Crystal	Symmetry	Case	Method	K0 [GPa]	observed
ordered MgS0.25Se0.25Te0.5	P3m1	-	MACE-MPA-0 (machine-learned potential)	44	-
SrTi3O6	P4/mmm	-	MACE-MPA-0 (machine-learned potential)	178	-
YN	F-43m	-	PBEsol	119	-
InSbSeTe2	R3m	-	PBE+D3(BJ)	40	-
zinc-blende AlSb	-	-	optB86b-vdW	52	bulk modulus = 59 GPa (zincblende)
CoAl2	I4/mmm	-	RPBE	143	-
ordered Sn0.25Si0.75	P3m1	at the lattice parameters of GeSi3	PBE	113	-
Hf2ZrMoO8	Pmm2	-	PET-OMat-S (machine-learned potential)	175	-